Compound; Symmetry; System; Functional; Remark; Result
(11-20)-oriented La3NZn surface; R-3c, No. 167; d_slab = 14.1 Å; HSE06; -; work function 2.15 eV
(100)-oriented AlCu4 surface; P2_1/m, No. 11; d_slab = 8.4 Å; r²SCAN; -; density of states within about 0.2 eV of the Fermi level 0.361 states/eV per atom
Li4CuNCl2; Immm; (100) surface, 7.2 Å film; r²SCAN; -; electron affinity 2.69 eV
Ta2NbMoCo12; C2; -; LDA; -; density of states within about 0.4 eV of the Fermi level 1.023 states/eV per atom
ordered Mg0.75Zn0.25CN2; C2, No. 5; -; PBEsol; -; mean electron mass 0.77 electron masses
CoNi3Pt; R3m, No. 160; -; HSE06; doubtful: it includes the strain energy of another functional's geometry; energy of formation -0.13 eV per atom
Cu4LaPd8; C2/m, No. 12; cadmium atom occupying a palladium lattice site (12-fold site), 1 in every 16 substituted; PET-OMAD-S (machine-learned potential); -; substitution energy -0.42 eV
CoGe2Ir; Fm-3m, No. 225; -; PBEsol; -; "elastic constant C12 176.7 GPa; elastic constant C44 40.89 GPa; largest spin moment on one atom 1.152 μB; Poisson's ratio (Hill average) 0.411; longitudinal speed of sound in a polycrystal 4.505 km/s; transverse speed of sound in a polycrystal 1.752 km/s"